DFT results

low-density a-InGaZnO<sub>4</sub> (ρ = 5.53 g/cm³), In atom (neighbours O at 2.04, 2.05, 2.06, 2.15 and 2.62 Å; nearest metal In at 3.15 Å; 2.63 Å from the defect) at interstitial H (charge +1; as a hydroxyl; nearest metals Zn at 2.3 Å, Ga at 2.5 Å, In at 2.6 Å, Zn at 2.8 Å and In at 2.9 Å)
functional: r2SCAN
remark: not checked against measurements; a learned potential made the glass; without the cell's charged background, about 0.2 eV higher per unit of positive charge; with the core hole its sign may differ
initial-state In 1s core-level shift (CLS) from the mean In binding energy in the defect-free film: 0.56 eV
defect-induced initial-state shift in the In 1s binding energy of the same atom: 0.42 eV